Computed values

With SevenNet-l3i5 (machine-learned potential), we obtain for Fe2Co2Ni (space group R3m, no. 160) a Hill shear modulus of 82.80 GPa, a Young's modulus (Voigt–Reuss–Hill average) of 210.5 GPa, a C11 of 345.4 GPa, a C12 of 114.2 GPa, a C13 of 28.00 GPa and a C33 of 354.6 GPa.

Calculations on In5AlP3Sb3 (space group P3m1, no. 156) with PBEsol yield a Hill shear modulus of 24.82 GPa, a Young's modulus (Voigt–Reuss–Hill average) of 64.51 GPa, a C11 of 90.14 GPa, a C12 of 37.99 GPa, a C13 of 30.71 GPa and a C33 of 103.5 GPa.